Calculated properties

We ran r2SCAN+rVV10 on Rb2Ce2Te5 (space group No. 64) and found that its average Rb Bader charge is 0.78 e, its average Ce Bader charge is 1.66 e and its average Te Bader charge is -0.98 e. When Ca5P8 (space group No. 12) is calculated with r2SCAN shifted to the HSE06 gap, the calculated energy difference ΔE (absorption onset minus band gap) is 0.35 eV, the optical absorption edge at 10 μm⁻¹ (direct transitions only) is 2.61 eV, the direct absorption coefficient at 589 nm is 0.37 per μm and the theoretical maximum power conversion efficiency of a 0.5 μm thick solar cell from direct absorption is 16.3 %. We ran r²SCAN on LaOTeS2 (space group P4/nmm) and found that its average La Bader charge is 2.08 e, its average O Bader charge is -1.33 e, its average Te Bader charge is 0.87 e and its average S Bader charge is -0.81 e. We ran r²SCAN on Cu2NiSbS4 (space group I-42m) and found that its per-atom electron population of the occupied Sb(5p) states is 2.5, its per-atom electron population of the occupied S(3p) states is 4.7 and its band center ε_3p − E_F of occupied S states is -4.48 eV.